ZrPtS4 (space group #10), sheared by +2.25% between the [010] and [001] axes by PBE+D3(BJ) → calculated bandgap 0.54 eV
Cd5SeTe4 (space group #160) by PBE → bulk elastic modulus 37 GPa
SnSi2O6 (space group #5) by LDA → cell length a 9.036 Å, lattice parameter b 4.769 Å, cell length c 5.610 Å, crystallographic density D_x 3.721 g cm⁻³, mean nearest-neighbour distance 1.654 Å, cell angle beta (conventional cell) 90.63 °
Ta4Nb4SiCN4 (space group #21), under biaxial strain of -3% in the (001) plane by PET-MAD-S 1.6 (machine-learned potential) → energy relative to the unstrained structure 30.26 meV/atom, ⟨σ_∥⟩ (tension positive) -13.07 GPa
GaAlN2 (space group #8), under biaxial strain of -2% in the (010) plane by PBE → calculated minimum vertical band gap 2.893 eV
YLuO3 (space group P3m1), on the lattice of LaLuO3 by SevenNet-0 (machine-learned potential) → lowest zone-center optical phonon frequency (negative if imaginary) 90.21 cm-1
WMo3S8 (space group Pmm2), +1% biaxial strain in the (010) plane by MACE-MPA-0+D3(BJ) (machine-learned potential) → volume 18.1 Å³ per atom
HfTi2TaSi4 (space group Pmmm), at 8 GPa by r2SCAN → average DOS within approximately ±0.2 eV of the Fermi level 0.511 states/eV per atom
MnZnO2 (space group #26), under biaxial strain of -3% in the (001) plane by optB88-vdW → net magnetic moment μ 1.25 μB per atom
PbMgSb4O12 (space group P-31m) by HSE06@PBE → calculated bandgap 3.53 eV
GaS, isolated sheet, uniaxial strain of -0.5% in the sheet plane, transverse to the shortest primitive vector by PET-MAD-S 1.6 (machine-learned potential) (remark: without LO-TO splitting) → maximum zone-center phonon frequency (no LO-TO splitting) 369 cm-1
Cu3Au-type Pt3In, under biaxial strain of +0.8% in the (111) plane by LDA → calculated bandgap 0.00 eV; vs expt.: unstrained Pt3In (Cu3Au type, Pm-3m): band gap = 0 eV (a metal, no gap)
In3GaSe4 (space group P3m1) by r2SCAN+D4 → electron effective mass 0.11 m₀
Cd3Hg3Zn2Se8 (space group Cmm2), +0.8% biaxial strain in the (001) plane by r2SCAN → lowest zone-center optical phonon frequency (negative if imaginary) 18.66 cm-1
Ga6P5As (space group P3m1), +2% biaxial strain in the (0001) plane, other dimensions held by HSE06@PBE → calculated bandgap 1.39 eV
In2PAs (space group R3m) by PBE → bulk elastic modulus 53 GPa